hexagonal ZrP (space group P6_3/mmc)
functional: r²SCAN
plasma frequency ωp: 3.2 eV
square root of the mean-square Fermi velocity: 0.48 ×10⁶ m/s
total density of states at EF (spin up + spin down): 0.32 per eV per atom
electron-phonon coupling parameter λep: 0.25
transport electron-phonon coupling constant: 0.29
phonon energy at which the cumulative transport electron-phonon coupling reaches half its total: 20 meV

Zn2Sn2Sb3As (space group C2), conduction electrons
functional: r2SCAN+SOC
remark: The undoped crystal's own electrons and holes change the coefficient by 10 μV/K or more up to 10¹⁸ per cm³ at 300 K, up to 10¹⁹ at 600 K and up to 10¹⁹ at 900 K, and the second set's often at heavier doping and lower temperature too. Those values hang on the gap, and on giving electrons and holes the same relaxation time. r2SCAN usually makes a gap too narrow. HSE06 gives these bands a gap of 0.35 eV
maximum power factor divided by relaxation time at 300 K with a Seebeck coefficient magnitude of at least 100 μV/K: 3.7 ×10¹⁰ W/(m K² s)
maximum power factor divided by relaxation time at 600 K with a Seebeck coefficient magnitude of at least 100 μV/K: 14 ×10¹⁰ W/(m K² s)

YMgInS4 (space group Imma), for T = 300 K
functional: r²SCAN
median phonon MFP for thermal transport: 140 nm
median group speed of heat-conducting phonon modes: 2.9 km s⁻¹
median phonon lifetime (heat-carrying modes): 41 ps

Ho2HgO4 (space group C2/m)
functional: r²SCAN
formation energy per atom: -2.95 eV per atom

Mn2(PO4)F (space group C2/c)
functional: r2SCAN+U and HSE06
ν of the strongest IR band: 1009 cm⁻¹
integrated molar absorption coefficient of the strongest IR band: 972 km/mol
total IR intensity: 4705 km/mol
largest ωLO among the polar modes: 1133 cm⁻¹

AgCrZrS4 (space group P2/m), for T = 300 K
functional: r²SCAN
median group velocity of heat-carrying phonons along the direction of highest thermal conductivity: 2.4 km s⁻¹
median lifetime of heat-carrying phonons along the direction of highest thermal conductivity: 1.2 ps

PrZn5 (space group P6/mmm)
functional: r²SCAN
plasma energy ħω_p along a: 4.2 eV
ωp (E ∥ c): 5.0 eV

Ba2Lu2O5 (space group Ima2), conduction electrons
functional: r2SCAN+SOC
(PF/τ)_max (300 K): 3.0 ×10¹⁰ W/(m K² s)
(PF/τ)_max (600 K): 7.9 ×10¹⁰ W/(m K² s)
(PF/τ)_max (900 K): 13 ×10¹⁰ W/(m K² s)